When CuPtO2 in Pmmm is calculated with r2SCAN+U, the ħω_p is 3.64 eV, the rms band velocity at the Fermi level is 4.23 ×10⁵ m/s, the ρ0λ product is 17.7 ×10⁻¹⁶ Ω m², the minimum plasma frequency is 1.52 eV, the maximum plasma energy ħω_p is 5.59 eV and the product of resistivity and electron mean free path along the most favourable axis is 9.32 ×10⁻¹⁶ Ω m².
We ran DFT (r2SCAN) on MgRh2Sn in Fm-3m and found that its ħω_p is 4.71 eV, its rms band velocity at the Fermi level is 5.96 ×10⁵ m/s and its ρ0λ product is 16.5 ×10⁻¹⁶ Ω m².